Calculated properties

Crystal & Symmetry & Functional & Result \\
\hline
trigonal BaV2Cl6 & P-31m & r²SCAN+U+rVV10 & mean atoms-in-molecules (AIM) charge on Ba 1.65 e; mean atoms-in-molecules (AIM) charge on V 1.45 e; mean atoms-in-molecules (AIM) charge on Cl -0.76 e \\
orthorhombic CaCuSn2 & Cmcm & r2SCAN & mean atoms-in-molecules (AIM) charge on Ca 1.42 e; mean atoms-in-molecules (AIM) charge on Cu -0.46 e; mean atoms-in-molecules (AIM) charge on Sn -0.48 e \\
tetragonal TiSn2 & I4/mcm & r2SCAN & mean atoms-in-molecules (AIM) charge on Ti 1.01 e; mean atoms-in-molecules (AIM) charge on Sn -0.50 e \\
hexagonal Zr2Ti3Ir & P63/mmc & r2SCAN & mean atoms-in-molecules (AIM) charge on Zr 0.76 e; mean atoms-in-molecules (AIM) charge on Ti 0.45 e; mean atoms-in-molecules (AIM) charge on Ir -2.87 e \\
orthorhombic La2Cu5Ga3 & Ibam & r2SCAN & mean atoms-in-molecules (AIM) charge on La 1.53 e; mean atoms-in-molecules (AIM) charge on Cu -0.46 e; mean atoms-in-molecules (AIM) charge on Ga -0.26 e \\
V2S & P4/nmm & r²SCAN+rVV10 & mean atoms-in-molecules (AIM) charge on V 0.54 e; mean atoms-in-molecules (AIM) charge on S -1.08 e \\
Sr3Pt2Al9 & Immm & r2SCAN & mean atoms-in-molecules (AIM) charge on Sr 1.29 e; mean atoms-in-molecules (AIM) charge on Pt -3.80 e; mean atoms-in-molecules (AIM) charge on Al 0.41 e \\
tetragonal AcMn2PaO8 & I-4 & r²SCAN+U & mean atoms-in-molecules (AIM) charge on Mn 1.91 e; mean atoms-in-molecules (AIM) charge on Ac 2.37 e; mean atoms-in-molecules (AIM) charge on Pa 3.02 e; mean atoms-in-molecules (AIM) charge on O -1.15 e \\
Ti4PtC2 & Cmcm & r2SCAN & mean atoms-in-molecules (AIM) charge on Ti 1.53 e; mean atoms-in-molecules (AIM) charge on Pt -2.10 e; mean atoms-in-molecules (AIM) charge on C -2.02 e \\
Rb2Ca3Br8 & C2/m & r²SCAN+rVV10 & mean atoms-in-molecules (AIM) charge on Rb 0.86 e; mean atoms-in-molecules (AIM) charge on Ca 1.57 e; mean atoms-in-molecules (AIM) charge on Br -0.80 e \\
trigonal CaBiSbO6 & P-31c & r2SCAN & mean atoms-in-molecules (AIM) charge on Ca 1.68 e; mean atoms-in-molecules (AIM) charge on Bi 2.61 e; mean atoms-in-molecules (AIM) charge on Sb 3.03 e; mean atoms-in-molecules (AIM) charge on O -1.22 e \\
cubic Nb6SnTe & Pm-3 & r2SCAN & mean atoms-in-molecules (AIM) charge on Nb 0.35 e; mean atoms-in-molecules (AIM) charge on Sn -0.92 e; mean atoms-in-molecules (AIM) charge on Te -1.19 e \\